Simulation summary

## orthorhombic Pd₂GeSi (Pmn2₁, no. 31), (100) surface, t_film = 3.5 Å
LDA results
electronic DOS in a window of about ±0.2 eV centered on the Fermi energy: 0.281 states/eV per atom

## orthorhombic MnCoPdNi (Pmm2, no. 25)
revPBE results
electronic DOS in a window of about ±0.2 eV centered on the Fermi energy: 0.709 states/eV per atom
mean Fermi speed: 3.149 10⁵ m/s
DOS spin polarization near EF: -49.81 %
maximum site-projected spin moment: 3.530 μ_B

## C54 TiSi₂ (Fddd, no. 70)
AM05 results
electronic DOS in a window of about ±0.2 eV centered on the Fermi energy: 0.359 states/eV per atom

## Mo (Im-3m)
PBEsol results
electronic DOS in a window of about ±0.2 eV centered on the Fermi energy: 0.607 states/eV per atom
mean Fermi speed: 8.212 10⁵ m/s

## orthorhombic PdAuSn₈ (C222, no. 21)
RPBE results
remark: doubtful
electronic DOS in a window of about ±0.2 eV centered on the Fermi energy: 0.436 states/eV per atom

## TaW2 (Fmmm), (001) surface, 6.7 Å film
PBEsol results
electronic DOS in a window of about ±0.2 eV centered on the Fermi energy: 0.923 states/eV per atom

## cubic Li₂AgSn (F-43m, no. 216)
PBEsol results
electronic DOS in a window of about ±0.2 eV centered on the Fermi energy: 0.275 states/eV per atom
mean Fermi speed: 9.827 10⁵ m/s

## C14 TaCo₂, (10-10) surface, t_film = 4.1 Å
PBE results
electronic DOS in a window of about ±0.2 eV centered on the Fermi energy: 1.249 states/eV per atom
DOS spin polarization near EF: -6.99 %
maximum site-projected spin moment: 0.900 μ_B

## monoclinic CoAl₇ (C2/m, no. 12), (010) surface, t_film = 5.7 Å
PBEsol results
remark: doubtful
electronic DOS in a window of about ±0.2 eV centered on the Fermi energy: 0.491 states/eV per atom

## cubic NiAl (P2₁3, no. 198), (110) surface, t_film = 9.8 Å
PBEsol results
electronic DOS in a window of about ±0.2 eV centered on the Fermi energy: 0.522 states/eV per atom

## monoclinic Co₃NiSi₂ (P2₁/m, no. 11), (010) surface, t_film = 7.3 Å
revPBE results
electronic DOS in a window of about ±0.2 eV centered on the Fermi energy: 1.272 states/eV per atom

## tetragonal VNbO₄ (P-42₁m, no. 113), (100) surface, t_film = 7.1 Å
PBE results
electronic DOS in a window of about ±0.2 eV centered on the Fermi energy: 0.425 states/eV per atom
DOS spin polarization near EF: 84.96 %
maximum site-projected spin moment: 1.866 μ_B